Within r2SCAN meta-GGA, a (011)-oriented HfFe6Ga6 surface in Immm (terminated by half a layer of Fe over 2 Ga) is found to have a work function Φ of 4.22 eV.

Within HSE06 hybrid DFT, N on C's site next to S on C's site in C in Fd-3m (remark: shallow levels aren't counted) is found to have a highest stable charge state of 2 e.

The point defect Mn_Li in ordered LiTa0.5Nb0.5O3 in R3 (at (0, 0, 0) on Wyckoff site 3a, growth optimized to form this defect) was studied in r²SCAN with HSE06 band edges (remark: further charges may be stable), where its E_form at the VBM (q = +4) equals -10.03 eV, its E_form at the VBM (q = +3) equals -9.42 eV, its E_form at the VBM (q = +2) equals -6.72 eV and its E_form at the VBM (q = +1) equals -3.82 eV.

a (11-1)-oriented ordered BeSiAs1.5P0.5 surface in C2 (terminated by BeSiAsP over BeAs, from the bulk band edges) was studied in HSE06 hybrid DFT, where its CBM depth below vacuum equals 4.00 eV.